DFT results

We ran HISS on oxygen vacancy (V_O) close to the interface between amorphous Al₂O₃ and amorphous InGaZn₄O₇ (0.2 Å into the amorphous InGaZn4O7 from interface 2) (remark: one site in one model; the glass itself may hold the carrier; a lower structure may be missing; the same calculation in HSE06 missed its lab check) and found that its +2/0 CTL referenced to the VBM of amorphous InGaZn₄O₇ is 2.88 eV.
When oxygen vacancy (V_O) close to the interface between amorphous HfO₂ and amorphous InGaZn₄O₇ (1.0 Å into the amorphous HfO2 from interface 1) is calculated with hybrid DFT (HSE06) (remark: one site in one model; one charge is only metastable; the defect moves or rebonds away from this site; a lower structure may be missing; this method missed its lab check), the +2/+1 CTL referenced to the VBM of amorphous InGaZn₄O₇ is 5.23 eV and the +2/0 CTL referenced to the VBM of amorphous InGaZn₄O₇ is 3.93 eV.